Task: estimate the HSE06 on r²SCAN geometries result for an O atom (bonded to 1 In and 2 Ga; 3.12 Å from the defect) at an O vacancy (charge 0; the missing O was bonded to 1 In, 1 Ga and 2 Zn; nearest metals Ga at 1.7 Å, Zn at 1.8 Å, Zn at 2.3 Å, In at 2.4 Å and Zn at 3.2 Å) in InGaZnO4 (amorphous) (remark: such values missed their lab check; a learned potential made the glass).
Answer: ¹⁷O NMR quadrupolar coupling parameter C_Q 6.36 MHz

Task: estimate the ωB97M-V//r²SCAN+rVV10 result for the reaction C3H9Si* + H2 → C3H10Si + H* at a full inhibitor layer of (dimethylamino)trimethylsilane (bound by SiMe3(NMe2) + H* → SiC3H9* + C2H7N; 3.4 per nm²) on amorphous TiO2 with 4.1 OH per 100 Å² of surface (1.46 nm² cell) (remark: r2SCAN+rVV10 missed its lab check on layers' densities and losses; one patch of a glass that a learned potential made).
Answer: activation barrier from the adsorbed state 2.31 eV, ETS relative to the separated reactants 2.18 eV, final-state energy with products adsorbed, relative to reactants at infinite separation 0.73 eV, reaction energy from the separated reactants to the separated products 1.15 eV and desorption energy of the gaseous by-product 0.42 eV

Task: estimate the ωB97X-D3(BJ) result for gaseous ZnMe(OCH2CF3)⁺ (doublet, cation of: methyl(2,2,2-trifluoroethoxo)zinc).
Answer: Zn partial atomic charge (Hirshfeld) 0.63 e, charge on the methyl ligand from Hirshfeld population analysis -0.03 e, Hirshfeld charge on the 2,2,2-trifluoroethoxo ligand 0.40 e, Hirshfeld spin on Zn 0.02, Hirshfeld spin population on CH₃ 0.00 and Hirshfeld spin population on the 2,2,2-trifluoroethoxo ligand 0.98

Q: What does rev-vdW-DF2 give for the surface reaction CH3NH2_ads → CH2NH2_ads + H_ads on CoSi2(110), Co/Si termination (remark: not checked against measurements)?
A: The reaction energy with each species adsorbed separately is 0.09 eV.

Q: What does HSE06 (partly with r²SCAN force constants) + T-matrix and Boltzmann transport give for interstitial Li in 3C-SiC (F-43m) (charge +1, no free-carrier scattering, 1e20 defects/cm³, 300 K, relaxation-time approximation) (remark: the same calculation in r2SCAN missed its lab check on dopants that give free carriers; the defect's scattering is probably a little low; may not be converged in the phonon mesh)?
A: The phonon frequency at 50% cumulative lattice thermal conductivity is 4.5 THz and the MFP below which phonons contribute 50% of the lattice thermal conductivity is 800 nm.

Task: estimate the RPBE//rev-vdW-DF2 result for the dissociation of adsorbed Nb(CH3)3Cl2 into adsorbed Nb(CH3)2Cl2 and CH3 on the Si-terminated NbSi2(10-12) surface (remark: this method puts whole depositions too far uphill; the surface itself rearranges).
Answer: reaction energy with each species adsorbed separately -1.63 eV

Q: What does PBEsol give for W on Hf's site next to a vacancy of Hf in HfO2 (Pca21) (in the lowest form on its migration path) (remark: a rival form or path lies close; not checked against measurements)?
A: The lowest eigenvalue of the elastic dipole tensor in charge state -2, with the Fermi level at the VBM (positive for lattice expansion) is 1.5 eV, the middle eigenvalue of the elastic dipole tensor, charge state -2, EF at the valence band maximum (positive for lattice expansion) is 6.4 eV and the largest principal value of the elastic dipole tensor in charge state -2 with the Fermi level at the VBM (positive for lattice expansion) is 9.8 eV.

Q: What does rev-vdW-DF2 give for the reaction 2 Al(CH3CH(CH2)CH3)3(g) + NiCp(NO)(g) → NiAl(s) + AlCp(g) + 6 CH3C(CH2)CH3(g) + 3 H2(g) + NO(g) (remark: this method missed its lab check, putting depositions too far uphill)?
A: The ZPE-uncorrected reaction energy (electronic energies only) is 4.58 eV, the Gibbs reaction energy at 200 °C, all gases at 1 bar each is -2.00 eV, the Gibbs reaction energy at 300 °C, all gases at 1 bar each is -3.18 eV and the Gibbs reaction energy at 400 °C, all gases at 1 bar each is -4.36 eV.